Calculated properties

Task: estimate the DFT (r2SCAN) result for orthorhombic MgZnSnO₄ (Imma, no. 74).
Answer: isochoric specific heat at 298 K 0.485 J/(g K)

Task: estimate the r2SCAN+rVV10 result for CdZn2Se3 (Cc).
Answer: isochoric specific heat at 298 K 0.297 J/(g K)

Task: estimate the DFT (r2SCAN) result for tetragonal Sr₃CoON₂ (P4/mmm, no. 123).
Answer: isochoric specific heat at 298 K 0.415 J/(g K)

Q: What does DFT (r2SCAN) give for rhombohedral RbPd₂O₃ (R-3m, no. 166)?
A: The isochoric specific heat at 298 K is 0.345 J/(g K).

Task: estimate the r2SCAN+rVV10 result for tetragonal Cd₂GeSiAs₄ (I-4, no. 82).
Answer: isochoric specific heat at 298 K 0.295 J/(g K)

Task: estimate the DFT (r2SCAN) result for Cs2Li2GeO4 (P-1).
Answer: isochoric specific heat at 298 K 0.428 J/(g K)

Q: What does r2SCAN+U give for orthorhombic TiVO₄ (Pmn2₁, no. 31)?
A: The isochoric specific heat at 298 K is 0.669 J/(g K).

Task: estimate the r2SCAN+U result for MnNbVO6 (Cm).
Answer: isochoric specific heat at 298 K 0.570 J/(g K)